Computed values

Within PET-OMat-S (machine-learned potential), Ta2Nb2MoP5 in P-6m2 is found to have a single-crystal elastic constant C44 of 182.9 GPa, a polycrystalline Poisson's ratio ν (Hill average) of 0.239, a polycrystalline longitudinal sound velocity of 6.510 km s⁻¹, a vt (polycrystal) of 3.812 km s⁻¹ and a Debye temperature from elastic constants of 502.1 K.
BaRh3Sn2 in P6/mmm, #191 was studied in DFT (PBEsol), where its single-crystal elastic constant C44 equals 71.13 GPa, its direction-averaged ωp equals 4.306 eV, its ħω_p,ab equals 2.840 eV, its Drude plasma energy ħω_p along the c axis equals 6.283 eV, its product of resistivity and electron mean free path, averaged over directions equals 18.20 10⁻¹⁶ Ω m² and its in-plane ρλ product equals 32.62 10⁻¹⁶ Ω m².